DFT results

[r²SCAN] TlTc(SO4)2 (R-3): mean atomic volume = 14.1 A^3/atom